Within HSE06, AgCaF5 (space group P-1) (species: F2, floor: F2 1.2) is found to have a relative mass loss Δm/m0 for the first F2 release step of 7.8 %.